DFT results

Within B3LYP-D4/C-PCM, the second transition state in the aqueous cleavage of the Al-O bond of Al(OH)2(H2O)-OSi(OH)3 (a cluster model of a silicate of Al) by H3PO4 (3 further explicit waters, etchant at 1 mol/L, a path on which the metal first binds the new group; at this point: 2 H transfers) is found to have a distance between the central Al and the leaving O of 1.744 Å and a magnitude of the unstable-mode frequency of 700 cm⁻¹.
A C atom (bonded to 3 H and Al; one of 2 alike) of intact adsorbed AlMe2Cl on Si(100)-(2×1), with one NH2 and one H on each dimer, and every NH2 on the same side of the row (coverage 0.85 per nm²) was studied in HSE06 ΔSCF on r²SCAN+rVV10 geometries (remark: not checked against measurements), where its C 1s core-level shift with respect to C bound to 3 H and Al in gaseous dimethylaluminum chloride equals -2.31 eV.
the formation of In(CH2)(CH3)2 and H2 from In(CH3)3 and a free H atom via gas-phase abstraction was studied in ωB97M-V//ωB97X-D3(BJ), where its ΔH_rxn at 298 K equals -12.3 kJ/mol, its Δ_rG(100 °C, 1 bar) equals -20.8 kJ/mol, its Δ_rG(200 °C, 1 bar) equals -23.7 kJ/mol, its Δ_rG(300 °C, 1 bar) equals -26.8 kJ/mol and its Δ_rG(400 °C, 1 bar) equals -29.9 kJ/mol.
Within a collision-limit estimate on ωB97M(2)//PBE0-D3(BJ), the gas-phase reaction Ti(NHtBu)4 → Ti(NHtBu)3 + NHtBu (remark: not checked against measurements) is found to have a log10 of the upper limit to the high-pressure-limit rate constant (s⁻¹) at 200 °C of -17.6, a log10 of the upper limit to the high-pressure-limit rate constant (s⁻¹) at 300 °C of -10.9 and a log10 of the upper limit to the high-pressure-limit rate constant (s⁻¹) at 400 °C of -6.2.
Within DD-PBE0 on HSE06 geometries, an O vacancy defect (Vac_O) in monoclinic O2Zr (P2_1/c) (charge +1, spin 1/2, on the O site with 3 Zr at a mean 2.09 Å, about C1 symmetry, nucleus: Zr with 6 O at 2.04 to 2.26 Å, with the most spin) (remark: hardly checked against measurements for such a metal; the orbital term is left out, and may be large; the isotropic part lacks core polarization) is found to have an axial hyperfine parameter b of ⁹¹Zr (defined by A∥ = a + 2b) of -13.4 MHz.
Within LAK on r²SCAN geometries, an O atom (bonded to 1 In and 2 Ga; 3.31 Å from the defect) at an O vacancy holding two H (charge 0; as two H on metals; the missing O was bonded to 2 Ga and 1 Zn; nearest metals Ga at 1.9 Å, Zn at 2.1 Å, Ga at 2.2 Å, In at 3.4 Å and Ga at 3.7 Å) in underdense amorphous InGaZnO4 of density 5.24 g/cm³ (remark: such values missed their lab check; a learned potential made the glass) is found to have a ¹⁷O quadrupolar coupling constant C_Q of 5.38 MHz.
Within r²SCAN+rVV10, the reaction PH3(g) + H* → PH2* + H2(g) (exchange with a surface group; the two bonds swap partners) at a surface Ge atom on hydrogen-passivated germanium (001) surface with 2×1 periodicity (2.56 nm² supercell) is found to have a d(P–Ge) at the TS (bond formed) of 2.74 Å, a d(H–H) at the TS (bond formed) of 0.99 Å, a d(P–H) at the TS (bond cleaved) of 1.67 Å, a d(Ge–H) at the TS (bond cleaved) of 1.87 Å and a lower-bound estimate of the transition structure's imaginary frequency of 1180 cm⁻¹.
Within a mean-field microkinetic model on RPBE//rev-vdW-DF2 (worse than guessing on published processes), thermal ALD of Rh on Rh(111) from Rh(acac)(cod), then O3 (doses: 10 Pa for 2 s then 100 Pa for 10 s, with 5 s purges, acac: acetylacetonate, cod: 1,5-cyclooctadiene) (remark: this model missed its lab check; depends on steps whose barriers are unknown; the model has no sink for the precursor's carbon, so any that stays limits growth; no growth of Rh; that may be false, as this functional puts deposition too far uphill) is found to have a net GPC (Rh, 400 °C) of -0.14 atoms/nm².
As on the Si site (As_Si) in alpha-quartz O2Si (P3_221) (charge 0, spin 1/2, about C2 symmetry, nucleus: O with 1 Si at 1.62 Å and 1 As at 1.82 Å, 1.82 Å from the atom with the most spin, mean of 2 alike) was studied in HSE06 (remark: this charge is never the stable one), where its Fermi contact hyperfine coupling a_iso of ¹⁷O equals -128 MHz, its anisotropic ¹⁷O hyperfine coupling constant b (A∥ = a + 2b) equals -39.9 MHz, its C_Q(¹⁷O) equals -6.04 MHz, its η_EFG equals 0.66, its local spin population from Voronoi analysis equals 0.230 electrons and its site-projected net spin of s character (PAW sphere) equals 0.015 electrons.
A Ga atom (bonded to 6 O; to 5 O without the defect; 3.77 Å from the defect) at an O vacancy holding one H (charge +1; as H on metal; the missing O was bonded to 3 Ga; nearest metals Ga at 1.9 Å, Ga at 2.2 Å, Ga at 2.3 Å, Ga at 3.3 Å and Ga at 3.7 Å) in a-Ga2O3 was studied in r2SCAN (remark: not checked against measurements; a learned potential made the glass; without the cell's charged background, about 0.2 eV higher per unit of positive charge; with the core hole its sign may differ), where its initial-state Ga 1s binding energy relative to the average for gallium in the defect-free film equals -0.17 eV and its initial-state gallium 1s core-electron binding energy minus that of the same atom without the defect equals 0.03 eV.
gadolinium-doped ZrO2 in the polar Pca2_1 phase, Gd on 6.25% of cation sites with compensating V_O on 1.56% of O sites ((111) film, +1% biaxial strain, Zr30Gd2O63 SQS cell, homogeneous polarization switching via Pbcm with O crossing the cation planes) was studied in r²SCAN+rVV10 (remark: 4f levels left out), where its volume per cation site (TS) equals 34.19 Å³ and its calculated bandgap (at the transition state) equals 3.53 eV.
the gas-phase ion-pair formation e⁻ + MoCl4(PMe3)2 → MoCl3(PMe3)2⁺ + Cl⁻ + e⁻ was studied in PBE0-D3(BJ)//ωB97X-D3(BJ) (remark: not checked against measurements), where its 0 K thermochemical limit for the reaction equals 5.60 eV.
OZn (P6_3mc) (WZ, [0001] tension, other σ_ij = 0) was studied in r2SCAN, where its ρv² of the slowest elastic wave at 15% elongation equals 19.7 GPa.
Within r2SCAN, polar orthorhombic (Pca21) ZrO2 with N on 6.25% of the anion sites and compensating vacancies on 3.12% of the O sites (stress-free, Zr32O58N4 cell, single domain, axis 1 the long one and 3 along the polarization as counted from fluorite) (remark: not checked against measurements; the polar phase is strongly distorted; a more distorted form of the stress-free polar phase is lower) is found to have an elastic tensor component C44 of 73 GPa, an elastic tensor component C55 of 66 GPa and an elastic tensor component C66 of 93 GPa.
the gas-phase ligand exchange Cu(iPr-amd) + BH3 → CuH + BH2N(C(CH3)(NCH(CH3)2))(CH(CH3)2) (iPr-amd: N,N'-diisopropylacetamidinate) was studied in ωB97M-V//ωB97X-D3(BJ) (remark: not checked against measurements), where its ΔH_rxn at 298 K equals -96.1 kJ/mol, its Δ_rG(100 °C, 1 bar) equals -94.2 kJ/mol, its Δ_rG(200 °C, 1 bar) equals -93.4 kJ/mol, its Δ_rG(300 °C, 1 bar) equals -92.6 kJ/mol and its Δ_rG(400 °C, 1 bar) equals -91.7 kJ/mol.
Within RPBE on r²SCAN geometries, the APB on (112) in RuTi (Pm-3m) (displacement vector 1/2[11-1]) (remark: the same calculation in r2SCAN missed its lab check) is found to have a fault energy per unit area of 1265 mJ/m².
CH3CH2CH3 adsorbed on the Al/Co-terminated CoAl(110) surface was studied in detailed balance with unit sticking on optB88-vdW//rev-vdW-DF2 (remark: the same calculation in rev-vdW-DF2 missed its lab check on binding energies), where its log10 k_des(200 °C) in s⁻¹ equals 11.2, its log10 k_des(300 °C) in s⁻¹ equals 11.9 and its log10 k_des(400 °C) in s⁻¹ equals 12.3.
Within PBEsol, Al-substituted rutile TiO2 (8-f.u. supercell, 2 Al_Ti, 1 oxygen vacancy) (most stable configuration found, (001)-oriented film, -2% in-plane biaxial strain, Cm symmetry, axes of the ideal rutile cell, a ≤ b) (remark: the same calculation in r2SCAN+rVV10 missed its lab check; r2SCAN+rVV10 missed a lab check of how strain shifts anatase's soft mode; undoped rutile TiO2 comes out much too soft) is found to have a wavenumber of the soft transverse optical phonon polarised along a of 263 cm⁻¹, an ω_soft (E ∥ b) of 263 cm⁻¹, a frequency of the soft mode polarized along c of 122 cm⁻¹, a ratio of the soft-mode dielectric strength to the ionic permittivity along a of 0.12, a proportion of the ionic dielectric response along b arising from the soft phonon of 0.12 and a soft-mode fraction of the ionic dielectric constant along c of 0.18.
Within HSE06, B on C's site next to O on C's site in 4H-SiC (P63mc) (in its lowest form at each charge) (remark: not checked against measurements) is found to have a formation enthalpy change ΔH_f of the defect (q = -1, E_F = E_VBM) at -1.5% hydrostatic volumetric strain of 163 meV, a formation enthalpy change ΔH_f of the defect (q = -1, E_F = E_VBM) at +1.5% hydrostatic volumetric strain of -167 meV, a formation energy at -2% (001) biaxial strain relative to the unstrained crystal, charge state -1, Fermi level at the valence band maximum of 160 meV, a formation energy at +2% (001) biaxial strain relative to the unstrained crystal, charge state -1, Fermi level at the valence band maximum of -448 meV, a formation energy at -1% strain under [100] uniaxial stress relative to the unstrained crystal, charge state -1, energetically most favourable orientation, Fermi level at the valence band maximum of -170 meV and a formation energy at +1% strain under [100] uniaxial stress relative to the unstrained crystal, charge state -1, energetically most favourable orientation, Fermi level at the valence band maximum of -182 meV.
hcp Ru(10-10) with 7.6 nm⁻² of O, randomly deposited and then annealed (mean of 2 samples, cut with its top layer 0.78 Å above the next, 92 Å² surface cell) was studied in PBEsol + Boltzmann transport (remark: the same calculation in r2SCAN missed its lab check; the samples are probably one ordered structure), where its surface diffuseness 1 − p (0 = fully specular) equals 0.798, its excess resistivity × film thickness per surface, thick-film limit, mean over current directions equals 5.41 μΩ cm nm, its (ρ − ρ_bulk)·d per surface of a thick film, current parallel to [1-210] equals 7.07 μΩ cm nm and its (ρ − ρ_bulk)·d per surface of a thick film, current parallel to [0001] equals 3.75 μΩ cm nm.
Within r²SCAN+rVV10, lutetium-doped Hf0.5Zr0.5O2 in the polar Pca2_1 phase, Lu on 12.5% of cation sites with compensating V_O on 3.12% of O sites (unstressed, one Hf14Zr14Lu4O62 special quasi-random structure, single-domain, long axis labelled 1, positive 3 along the polarization relative to the fluorite parent phase) (remark: not checked against measurements) is found to have an elastic tensor component C44 of 74 GPa, an elastic tensor component C55 of 65 GPa and an elastic tensor component C66 of 100 GPa.
The reaction N-H* + Si2Cl6 → N-Si(SiCl3)Cl2* + HCl (first ligand exchange; SiCl3 = trichlorosilyl) on NH2/NH-terminated β-Si3N4(0001) (6.0 NH2 nm⁻², 6.0 NH nm⁻²) (1.50 nm² supercell) was studied in RPBE//r²SCAN+rVV10 (remark: not checked against measurements; other bonds change too), where its reaction energy ΔE, separated reactants → separated products equals 0.59 eV, its energy of the adsorbed products relative to the separated reactants, before desorption equals 0.25 eV and its E_des (product) equals 0.34 eV.
Within PBE0-D3(BJ) on r²SCAN+rVV10 geometries, the reaction Si-H + HF → Si-F + H2 of one molecule with one Si-H bond in amorphous hydrogenated silicon nitride (SiN:H) with 20 atomic percent hydrogen (simulation cell Si44N62H26) (one 1.47 Å bond taken as typical, bond lengths at the attacked Si: 1.47 Å to H and 1.74, 1.75, 1.77 Å to N, outgoing H attached to 1 Si) (remark: barely checked against measurements; the glass is a bond-switching model; probably about 0.2 eV too low, to judge by coupled cluster on molecules) is found to have a relative TS energy ΔE_TS (w.r.t. the gas-phase reactant and guest-free glass) of 1.37 eV and an E_act with respect to the molecule's most favorable state next to the bond of 2.05 eV.
removal of one neutral CO fragment from the free RuH2(CO)4⁻ ion to leave RuH2(CO)3⁻ was studied in ωB97M-V//ωB97X-D3(BJ) (remark: not checked against measurements), where its dissociation energy at 0 K equals 0.16 eV.
Within rev-vdW-DF2, the TS for inward diffusion of H at Ir(111) (1.7 H/nm², most stable subsurface site at depth ≤ 2.15 Å ↔ most stable site at depth 2.15–4.3 Å) is found to have a z(H) − z(top atoms of clean surface) of -2.09 Å, a closest hydrogen–iridium contact distance of 1.70 Å and a H Bader charge of -0.10 e.
Within ωB97M-V/SMD//B3LYP-D4, the second transition state in the aqueous cleavage of the Si-O bond of Si(NH2)2(OH)-OSiH3 (a cluster model of silicon oxynitride) by water (helped by H3PO4) (3 further explicit waters, etchant at 1 mol/L, associative path; at this point: H transfer) is found to have a Si–O(leaving group) Wiberg bond index of 0.69, a q_IAO(central Si) of 1.82 e and a q_IAO(leaving O) of -1.02 e.
Within HSE06 on r²SCAN geometries, an O atom (neighbours Ga at 1.85 Å (which has 4 O), Ga at 1.86 Å (3 O), In at 2.13 Å (6 O); 2.84 Å from the defect) at an O vacancy (charge +1; the missing O was bonded to 1 Ga and 3 Zn; nearest metals Ga at 1.6 Å, Zn at 2.0 Å, Zn at 2.1 Å, Zn at 2.3 Å and Zn at 3.3 Å) in non-crystalline In–Ga–Zn oxide with [In]:[Ga]:[Zn] = 1:1:2 (remark: a learned potential made the glass; this form is never the stable one in HSE06) is found to have a spin-up minus spin-down s-electron count in the atomic PAW sphere of 0.004 electrons and an atomic p spin population (PAW sphere) of 0.047 electrons.
Within RPBE, a regular Si-N bond near the interface of nitrided SiO2 on Si(001) (1.5 Å into the amorphous SiO2 from interface 1, total charge 0, reaction: Si-N + H2 → Si-H + H-N) (remark: one path at one site in one model; may include a change elsewhere in the stack; the reactants have a lower arrangement; not checked against measurements) is found to have a ΔE_IS vs. neutral site + H2(g) of 0.74 eV.
the reaction Mo((CH3)3CN)2(NH)* → Mo((CH3)3CN)2N* + H* on Mo/N-terminated β-Mo2N(001) was studied in rev-vdW-DF2 (remark: this method puts whole depositions too far uphill; the program warned about an electronic state), where its reaction energy relative to isolated adsorbed species, without coadsorbate interactions equals 0.22 eV.
Within PBEsol + Boltzmann transport, CrB-type BTa (remark: the same calculation in r2SCAN missed its lab check) is found to have an a-axis phonon-limited resistivity at 373 K of 14.7 uOhm cm, an electrical resistivity due to phonon scattering at 373 K, current along b of 10.3 uOhm cm, a c-axis phonon-limited resistivity at 373 K of 9.89 uOhm cm and a directionally averaged electron-phonon resistivity at 373 K of 11.3 uOhm cm.
rutile TiO2 with 1 Al for Ti and 1 interstitial Li in 8 formula units (lowest arrangement found, stress-free, space group P1, the ideal rutile cell's axes a ≤ b) was studied in r²SCAN+rVV10 (remark: not checked against measurements), where its lattice constant a equals 4.559 Å, its cell parameter along the b axis equals 4.667 Å, its lattice parameter c equals 2.925 Å, its volume per f.u. equals 31.12 Å³ and its largest absolute difference between a cell angle and 90° equals 0.5 deg.
Within ωB97M-V//ωB97X-D3(BJ), the entrance-channel complex of the gas-phase BCl3 + N2H4 → BCl2NHNH2 + HCl protolysis (calculated as a singlet) (remark: not checked against measurements) is found to have an enthalpy relative to the separated reactants at 298 K of -127.1 kJ/mol.